DFT results

According to r2SCAN, a (10-14) slab of Cu6Pd (space group R-3m, #166) has a surface energy of 1.71 J/m².
According to DD-RSH-CAM with spin-orbit coupling, ZnAlON (space group Pmc21) has a calculated band gap of 4.49 eV.
At the r2SCANh level, InN48Sc15W16 (space group R3, #146) shows a calculated band gap of 2.46 eV.
According to r2SCAN, a (1 1 1) slab of Ni16Si7V6 (space group Fm-3m, #225) (slab: large) has an adsorption energy of H by r2SCAN of -1.07 eV, an adsorption energy of OH by r2SCAN of -2.04 eV and an adsorption energy of H less that of OH by r2SCAN of 0.96 eV.
According to r2SCAN+rVV10, Ag3Hg2In3Te8 (space group P-4, #81) has an energy of the cheapest swap of two unlike atoms of 0.14 eV.
At the r2SCAN level, the (102) surface of Ba2AgZn3 (space group Fmmm) shows a work function of 2.53 eV.
At the r2SCAN level, PdPrSn (space group P-62m, #189) shows a density of 8.64 g/cm³, an energy above competing phases of -43 meV/atom and a states at Fermi level of 0.31 per eV per atom.
At the r2SCAN+rVV10 level, CsNaS (space group P4/nmm, #129) shows a formation energy of -1.32 eV per atom.
At the r2SCAN level, orthorhombic calcium tin oxide shows a density of 5.55 g/cm³, an energy above competing phases of -23 meV/atom and a cohesive energy of 5.25 eV/atom. Experiment gives CaSnO3 (Pnma) a density of 5.572 g/cm³ (perovskite type, X-ray cell volume).
At the r2SCAN level, Ag5Sr (space group P6/mmm, #191) shows a density of 8.02 g/cm³, an energy above competing phases of -23 meV/atom, a cohesive energy of 2.86 eV/atom and a states at Fermi level of 0.38 per eV per atom. As measured, it has a density of 8.16 g/cm³ (hexagonal).
At the r2SCAN+rVV10 level, CdZnSe2 (space group I-42d) shows an elongation of the equilibrium shape of 1, a flatness of the equilibrium shape of 1, a share of the equilibrium shape on its main form of face of 65 %, a mean surface energy of the equilibrium shape of 0.513 J/m², a formation energy of a 5 nm particle of -0.667 eV per atom and a sphericity of the equilibrium shape of 0.91.
At the r2SCAN+rVV10 level, Cs2LiO4V (space group Cmc21, #36) shows a formation energy of -2.50 eV per atom.
At the r2SCAN+U, scaled to measurement level, Al2CaS2Se2 (space group Cccm, #66) shows an energy of Mn²⁺'s emission from r2SCAN+U of 2.13 eV.
At the HSE06 level, orthorhombic gadolinium scandate shows a bulk modulus in HSE06 of 176 GPa, a shear modulus in HSE06 of 90 GPa and a Young's modulus in HSE06 of 230 GPa.
At the r2SCAN+rVV10 level, In32P31Si (space group P-43m, #215) shows a formation energy of -0.32 eV per atom.
According to HSE06, O4SnTi (space group P-421m, #113) has a calculated least direct gap of 3.49 eV.
At the r2SCAN level, double perovskite Ba2MoNiO6 shows a shear modulus of 76 GPa and a Young's modulus of 194 GPa.
According to r2SCAN+rVV10, PbLa2S4 (space group I-42d) has a formation energy of -2.01 eV per atom.
At the r2SCAN level, Sc2Si4Y (space group Immm, #71) shows a formation energy of -0.77 eV per atom.
At the r2SCAN level, Nd2Ni5Rh5 (space group Pmmm) (remark: 4f moments left out; the magnetic order is undecided) shows a largest atomic moment of 0.32 μB, a magnetisation of 0.00 T, a size of the spin polarisation at Fermi level of 0.00 % and a lead of parallel spins over the best other order of -1 meV per magnetic atom.
According to RPBE, Bi2InSe4 (space group R-3m, #166) (remark: on (0001)) has a double layer's capacitance in RPBE of 13.6 μF/cm² and a potential of zero charge in RPBE of -0.05 V.
At the r2SCAN level, a (2 0 1) slab of InSSc3 (space group Pnma, #62) (remark: on the In side of (201), next to Sc) shows a barrier to splitting adsorbed H2 in r2SCAN of 0.07 eV.
At the r2SCAN level, the (30-31) surface of YNi6Ge4 (space group P-6m2) (no spin) shows a surface energy of 1.53 J/m².
According to r2SCAN+rVV10, La3Ga4Ge4 (space group Immm) has a formation energy of -0.62 eV per atom.
At the r2SCAN level, a (1 0 0) slab of Ga2Rh3Sc (space group Cmmm, #65) shows a work function of 4.44 eV.
According to the study of a defect in HSE06 (with r2SCAN's lattice and size correction), a tellurium-on-tantalum substitution in barium metatantalate (space group P-31m, #162) has a defect's donor level by HSE06, below the conduction-band bottom of 2.48 eV, a defect's acceptor level by HSE06, above the valence-band top of 3.49 eV and a defect's deepest level by HSE06, from the nearer band edge of 2.48 eV.
According to r2SCAN+rVV10, a (0 0 1) slab of SbSnTe3 (space group P21/m, #11) has a surface energy of 0.18 J/m².
According to HSEsol, AsCl4Cs10S8Ta (space group Imm2, #44) has a formation energy of -1.48 eV per atom.
At the r2SCAN level, Mg2S4SeZn3 (space group Cm, #8) shows a binding energy of a hydrogen-like donor of 54.3 meV, an orbital radius of a hydrogen-like donor of 17.1 Å and a static permittivity that screens a point charge of 7.8.
At the the study of adsorption in HSE06+D4 (starting from r2SCAN's structures) level, a (0 1 0) slab of β-mercury peroxide shows an adsorption energy of H by HSE06+D4 of -1.49 eV.
According to r2SCAN, AsGeRh2 (space group Pmc21, #26) has a bulk modulus of 178 GPa.
According to HSE06, AlGa2InO6 (space group Pna21, #33) has a calculated least direct gap of 4.23 eV and a calculated band gap with spin-orbit coupling of 4.23 eV.